DFT results

RPBE ΔSCF on r2SCAN+rVV10 geometries gives a Cl atom (bonded to Mo, and to 2 Rh of the surface; one of 2 alike) of intact adsorbed MoOCl4 on adsorbate-free Rh(111) (surface coverage 1.01 nm⁻²) (remark: not checked against measurements; at best metastable, as a reacted form is lower) a Cl 2p3/2 BE shift (after adding the work function of the surface without adsorbates, reference: Cl attached to Mo in MoOCl4 vapor) of -1.79 eV.

PBEsol ΔSCF on r2SCAN+rVV10 geometries gives a Cl atom (bonded to 2 Zr of the surface) of the adsorbed product of the step TiCl3* → TiCl2* + Cl* (earlier: TiCl4 dissociates at its bond to Cl) on ZrO2(-111) (monoclinic, clean surface) (surface coverage 0.75 nm⁻²) (remark: not checked against measurements; the product may have lower forms) a chemical shift ΔEb of the chlorine 2p3/2 binding energy relative to chlorine bonded to titanium in TiCl4 vapour of -2.79 eV.

PBEsol ΔSCF on r2SCAN+rVV10 geometries gives a Cl atom (bonded to Ge of the surface; accepting an H bond from O) of reacted Cl2 (split into Cl (on Ge) and Cl (with no bond to the surface)) on (2×1)-reconstructed Ge(100) surface with one Ge–OH and one Ge–H per dimer, all Ge–OH on the same side of the row (surface coverage 0.78 nm⁻²) (remark: not checked against measurements; other products may be lower) a Cl 2p3/2 binding energy minus that of Cl bonded to Cl in gaseous Cl2 of -4.55 eV.

all-electron r2SCAN ΔSCF on r2SCAN+rVV10 geometries gives a Cl atom (bonded to Si; one of 2 alike) of gaseous dichlorodimethylsilane (SiMe2Cl2) (single molecule in vacuum) a chemical shift ΔEb of the chlorine 2p3/2 binding energy relative to chlorine bonded to hydrogen in HCl vapour of -1.56 eV.

r2SCAN ΔSCF on r2SCAN+rVV10 geometries gives a Cl atom (in AlCl2; bonded to Al; accepting an H bond from N; one of 2 alike) of the adsorbed product of the step N-H* + AlCl3 → N-AlCl2* + HCl on TiN(111) with a full NH adlayer extending the nitrogen sublattice (surface coverage 1.08 nm⁻²) (remark: not checked against measurements; an idealized termination; the product may have lower forms) a Cl 2p3/2 BE shift (after adding the work function of the surface without adsorbates, reference: Cl attached to Al in AlCl3 vapor) of -4.79 eV, a Cl 2p3/2 BE shift, initial-state part (adsorbate-free surface WF added, reference: Cl bonded to Al in gas-phase AlCl3) of -2.95 eV and a Cl 2p3/2 BE shift due to final-state effects, referenced to Cl bound to Al in AlCl3 vapor (WF of the adsorbate-free surface added to the BE) of -1.84 eV.

r2SCAN ΔSCF on r2SCAN+rVV10 geometries gives a Cl atom (in Cl3Hf; bonded to Hf; one of 2 alike) of reacted HfCl4 (split into Cl3Hf (on O and W) and Cl (on W)) on (110) surface of tungsten with a 2×1 superstructure of oxygen in threefold hollows at half-monolayer coverage (surface coverage 0.88 nm⁻²) (remark: not checked against measurements; other products may be lower) a Cl 2p3/2 BE shift (after adding the work function of the surface without adsorbates, reference: Cl attached to Hf in HfCl4 vapor) of -2.39 eV, a Cl 2p3/2 BE shift, initial-state part (adsorbate-free surface WF added, reference: Cl bonded to Hf in gas-phase HfCl4) of -0.39 eV and a Cl 2p3/2 BE shift due to final-state effects, referenced to Cl bound to Hf in HfCl4 vapor (WF of the adsorbate-free surface added to the BE) of -2.00 eV.

r2SCAN ΔSCF on r2SCAN+rVV10 geometries predicts that a Cl atom (bonded to 2 Zn of the surface) of the adsorbed product of the step SiCl3* → SiCl2* + Cl* (earlier: Si2Cl6 dissociates at its bond to SiCl3; SiCl3 = trichlorosilyl) on bare w-ZnO(10-10) (surface coverage 0.75 nm⁻²) (remark: not checked against measurements; the product may have lower forms) has a chemical shift ΔEb of the chlorine 2p3/2 binding energy relative to chlorine bonded to silicon in Si2Cl6 vapour of -3.05 eV, an initial-state term of ΔEB(Cl 2p3/2) relative to Cl attached to Si in Si2Cl6 gas of -1.55 eV and a final-state contribution to the Cl 2p3/2 core-level shift relative to Cl bonded to Si in gas-phase Si2Cl6 of -1.50 eV.

PBEsol ΔSCF on r2SCAN+rVV10 geometries predicts that a Cl atom (in Cl5Ta; bonded to Ta; Cl-Ta 2.26 Å) of reacted TaCl5 (inserted into a surface Si-O bond) on dried amorphous SiO2 surface with strained, exposed Si and a free OH density of 1.4 nm⁻² (surface coverage 0.69 nm⁻²) (remark: not checked against measurements; one small patch, and a learned potential made the glass; the surface is metastable, as it has a lower form; other products may be lower) has a Cl 2p3/2 core-electron binding-energy shift relative to molecular TaCl5 in the gas phase, Cl bound to Ta, mean over 5 atoms of -0.73 eV.

HSE06 ΔSCF on r2SCAN+rVV10 geometries gives a Cl atom (in Cl3Si; bonded to Si, and to Al of the surface; Cl-Si 2.24 Å, Cl-surface Al 2.34 Å) of the adsorbed product of the step Si2Cl6 → SiCl3* + SiCl3* (SiCl3 = trichlorosilyl) on bare AlN(10-10) (coverage 1.08 per nm²) (remark: not checked against measurements; the product may have lower forms) a chemical shift ΔEb of the chlorine 2p3/2 binding energy relative to chlorine bonded to silicon in Si2Cl6 vapour of -1.73 eV.

r2SCAN ΔSCF on r2SCAN+rVV10 geometries predicts that a Cl atom (bonded to Zr; one of 2 alike) of intact adsorbed ZrCl4 on clean Si0.5Ge0.5(100)-p(2×2) with buckled dimers (surface coverage 0.82 nm⁻²) (remark: not checked against measurements; one random arrangement of the alloy) has a chemical shift ΔEb of the chlorine 2p3/2 binding energy relative to chlorine bonded to zirconium in ZrCl4 vapour of -2.56 eV, an initial-state term of ΔEB(Cl 2p3/2) relative to Cl attached to Zr in ZrCl4 gas of -0.57 eV and a final-state contribution to the Cl 2p3/2 core-level shift relative to Cl bonded to Zr in gas-phase ZrCl4 of -1.99 eV.